Simulation summary

1. tetragonal LaTaO4 (No. 115): PBE0 calculated band gap 4.26 eV
2. tetragonal CsInCl4 (No. 137), 2 GPa: DFT-HSE06 calculated band gap 5.08 eV
3. monoclinic CaTeO3 (No. 11): r2SCANh calculated band gap 3.89 eV
4. monoclinic Mg2BrCl3 (No. 12): PBEsol+D3(BJ) calculated band gap 5.04 eV